Simulation summary

amorphous InGaZnO<sub>4</sub> with a low mass density of 5.53 g cm⁻³, O atom (bonded to 1 Ga and 3 Zn; 2.74 Å from the defect) at interstitial H (charge -1; as H on metal; nearest metals Zn at 1.7 Å, In at 1.9 Å, Ga at 3.1 Å, Ga at 3.4 Å and Zn at 3.4 Å) by LAK on r2SCAN geometries (remark: such values missed their lab check; a learned potential made the glass; usually not the lowest form at this charge) -> quadrupole coupling C_Q of ¹⁷O -2.26 MHz